Simulation summary

With LAK, we obtain for rhombohedral Sn$_2$Au$_7$Rb$_4$ in R$\bar{3}$m, #166 (remark: doubtful: it includes the strain energy of another functional's geometry) an E$_{form}$ of -0.47 eV atom⁻¹.
Calculations on tetragonal Ti$_2$HfN$_3$ in I4/mmm, #139 with PET-MAD-S 1.6 (machine-learned potential) yield a minimum optical phonon frequency ω$_{min}$ at the Γ point (imaginary modes negative) of 131.4 cm⁻¹.
Calculations on a nanosheet of monoclinic PtSnS$_2$Se$_2$ in C2/m, #12 (1 layer) with HSE06@PBE yield an E$_{vac}$ − E$_{VBM}$ of 5.94 eV.
Calculations on the (010) surface of WTiO4 in Cmmm (3.5 Å film) with PBE yield an average nearest-neighbor distance of 1.939 Å, a slab thickness d between the centres of the outermost atoms of 2.569 Å and a shortest interatomic distance of 1.927 Å.
Calculations on PbCsBrCl$_2$ perovskite in P4/mmm, #123 with PET-OMAD-S (machine-learned potential) yield a G$_{Hill}$ of 7.29 GPa, an E$_{Hill}$ of 19.69 GPa, a highest phonon frequency at q = 0 for the cell used in the calculation of 130.7 cm⁻¹ and a ν$_H$ of 0.351.
Calculations on monoclinic ordered Al$_{0.7}$In$_{0.1}$Ga$_{0.2}$P in Pm, #6 with r2SCAN+D3(BJ)-ATM (remark: doubtful: it includes the strain energy of another functional's geometry) yield an E$_{mix}$ (ref. In$_4$GaP$_5$ and Al$_4$GaP$_5$, both R3m) of 4.733 meV per atom.
Calculations on the (100) surface of Ga2AlSbAs2 in I-4m2 (8.2 Å film) with HSE06@PBE yield a calculated lowest direct bandgap of 1.470 eV.
With PBE, we obtain for Ti2CO in R-3m (remark: doubtful: it includes the strain energy of another functional's geometry) an E$_{form}$ of -1.86 eV atom⁻¹.
With r2SCAN+D3(BJ), we obtain for strontium substituting for barium in orthorhombic Ba$_2$KAsBr$_2$ in Amm2, #38 (1 in 8) (remark: doubtful: it includes the strain energy of another functional's geometry) a substitution energy of 0.11 eV.
Calculations on Cd2TiSnO6 in R3 with LDA yield an E$_{form}$ of -2.13 eV atom⁻¹.
Calculations on a neutral Li-on-Na antisite in NaLiTa2O6 in R3 (40-atom cell) with PBE yield a mean radial shift ⟨Δr⟩ of the defect's first neighbours (negative if inward) of -0.074 Å and a maximum displacement of a host atom from its unrelaxed position of 0.125 Å.
Calculations on the (110) tetragonal ordered Hf$_{0.5}$Ti$_{0.5}$N surface in P4/mmm, #123 (8.8 Å film) with r2SCAN+rVV10 (remark: doubtful: it includes the strain energy of another functional's geometry) yield a surface formation energy of 1.88 J/m².